DFT results

When Nb1 S4 Sn1 [P-6m2] is calculated with LDA, the density of states within about 0.2 eV of the Fermi level is 0.519 states/eV per atom. When Sc5AlIn2N8 [P2] (-2.25% biaxial strain in the (001) plane) is calculated with mBJ (remark: doubtful), the mean electron mass is 0.57 m_e. We ran HSEsol on tetragonal perovskite BaTiO3 (+1.6% biaxial strain in the (100) plane) (remark: doubtful: it includes the strain energy of another functional's geometry) and found that its energy relative to the unstrained cell is 5.075 meV/atom. When As1 Os1 P1 Pb1 [P3m1] is calculated with r²SCAN, the energy of formation is 0.16 eV/atom.